Computed values

Formula, Space group, System, Functional, Remark, Result
FeAlSn intermetallic, "I4mm, no. 107", ε_biax = +1.5% in the (001) plane, vdW-DF-cx, -, density of states within about 0.2 eV of the Fermi energy 0.198 states/eV per atom; mean magnitude of the group velocity on the Fermi surface 5.807 10⁵ m/s; spin polarization around the Fermi energy 89.16 %; maximum site-projected spin moment 1.178 Bohr magnetons
tantalum cobalt boride Ta₂Co₆B, "Fm3̄m, no. 225", FM, HSE06 hybrid DFT, -, density of states within about 0.2 eV of the Fermi energy 0.247 states/eV per atom; spin polarization around the Fermi energy 72.08 %; maximum site-projected spin moment 0.843 Bohr magnetons
TiMoNi₂Al₄ intermetallic, "Pmm2, no. 25", -, DFT (PBEsol), -, density of states within about 0.2 eV of the Fermi energy 0.629 states/eV per atom
Al2Ir, I41/amd, on the lattice of Al2Cu, SG4, -, density of states within about 0.2 eV of the Fermi energy 0.385 states/eV per atom
W, Fd-3m, -, BEEF-vdW, -, density of states within about 0.2 eV of the Fermi energy 1.458 states/eV per atom
SbTeSe₃, "P2₁/m, no. 11", at 6 GPa, WC, -, density of states within about 0.2 eV of the Fermi energy 0.171 states/eV per atom
Hf₄BP₃, "Pm3̄m, no. 221", at 3 GPa, MS1, -, density of states within about 0.2 eV of the Fermi energy 0.335 states/eV per atom
GeSb₂S₄, "R3̄m, no. 166", -, revTPSS, -, density of states within about 0.2 eV of the Fermi energy 0.368 states/eV per atom
body-centered cubic Mo, -, -, AM05, -, density of states within about 0.2 eV of the Fermi energy 0.613 states/eV per atom; mean magnitude of the group velocity on the Fermi surface 8.047 10⁵ m/s
CoPt3, Pm-3m, +0.75% uniaxial strain along [110], DFT (PBEsol), doubtful, density of states within about 0.2 eV of the Fermi energy 1.377 states/eV per atom; mean magnitude of the group velocity on the Fermi surface 3.338 10⁵ m/s; spin polarization around the Fermi energy -40.10 %; energy relative to the unstrained structure 0.739 meV atom⁻¹
LuNi2, Fd-3m, on the lattice of ScNi2, r2SCAN meta-GGA, -, density of states within about 0.2 eV of the Fermi energy 0.511 states/eV per atom; maximum site-projected spin moment 0.000 Bohr magnetons
Ba₂AgTl₄Al₃ intermetallic, "P4̄m2, no. 115", -, BEEF-vdW, -, density of states within about 0.2 eV of the Fermi energy 0.444 states/eV per atom
scandium zirconium phosphide ScZrP₂, "R3̄m, no. 166", uniaxial [0001] strain of +1.2%, r2SCAN meta-GGA, -, density of states within about 0.2 eV of the Fermi energy 0.377 states/eV per atom; mean magnitude of the group velocity on the Fermi surface 6.363 10⁵ m/s; energy relative to the unstrained structure 1.155 meV atom⁻¹; longitudinal stress in uniaxial tension (+) or compression (−) 1.770 GPa
Y4LuP5, I4/m, +1% biaxial strain in the (001) plane, DFT (PBEsol), -, density of states within about 0.2 eV of the Fermi energy 0.117 states/eV per atom; energy relative to the unstrained structure 3.099 meV atom⁻¹; direction-averaged in-plane stress σip (positive for tension) 2.288 GPa
CoCN₂, "P6₃/mmc, no. 194", -, r2SCAN meta-GGA, -, density of states within about 0.2 eV of the Fermi energy 0.334 states/eV per atom
LiFe3C, Pm-3m, -, DFT-LDA, -, density of states within about 0.2 eV of the Fermi energy 0.809 states/eV per atom; spin polarization around the Fermi energy -79.04 %; maximum site-projected spin moment 1.746 Bohr magnetons
Co₄PdPt₃ intermetallic, "Cm, no. 8", -, SOGGA, -, density of states within about 0.2 eV of the Fermi energy 0.939 states/eV per atom; spin polarization around the Fermi energy -69.73 %; maximum site-projected spin moment 1.918 Bohr magnetons
La₃Au₂Sn₄ intermetallic, "C2/m, no. 12", -, HSE06 hybrid DFT, -, density of states within about 0.2 eV of the Fermi energy 0.418 states/eV per atom
iron germanide Fe₅Ge, "P3̄m1, no. 164", in the Fe₅Sn lattice, DFT-LDA, -, density of states within about 0.2 eV of the Fermi energy 0.906 states/eV per atom; spin polarization around the Fermi energy -22.36 %; maximum site-projected spin moment 2.472 Bohr magnetons
cesium copper nickel chloride Cs₂CuNiCl₆, "P3̄m1, no. 164", -, WC, -, density of states within about 0.2 eV of the Fermi energy 0.545 states/eV per atom; spin polarization around the Fermi energy -87.41 %; maximum site-projected spin moment 1.491 Bohr magnetons
zirconium gallium silicide Zr₄GaSi, "I422, no. 97", -, r2SCAN+SOC, -, density of states within about 0.2 eV of the Fermi energy 0.702 states/eV per atom
zirconium aluminum nitride ZrAl₂N, "Cmmm, no. 65", -, HSE06 hybrid DFT, -, density of states within about 0.2 eV of the Fermi energy 0.324 states/eV per atom
AuZn2Pb, P4/mmm, -, AM05, -, density of states within about 0.2 eV of the Fermi energy 0.370 states/eV per atom; mean magnitude of the group velocity on the Fermi surface 10.17 10⁵ m/s
La4SnPTe2, P2/m, -, DFT (PBEsol), -, density of states within about 0.2 eV of the Fermi energy 0.381 states/eV per atom